First-principles data

[harmonic transition-state theory on optB88-vdW//rev-vdW-DF2] reaction N2H4* → 2 NH2* on Mo(110) precovered with 1.1 PhEt per nm², 1.75 nm² cell, PhEt: ethylbenzene (remark: the same calculation in rev-vdW-DF2 missed its lab check on clean surfaces' barriers): log10 of the forward rate constant in s⁻¹ (200 °C) = 11.5, log10 of the forward rate constant in s⁻¹ (300 °C) = 11.8, log10 of the forward rate constant in s⁻¹ (400 °C) = 12.1, log10 of the backward rate constant in s⁻¹ (300 °C, per site at unit coverages) = -13.3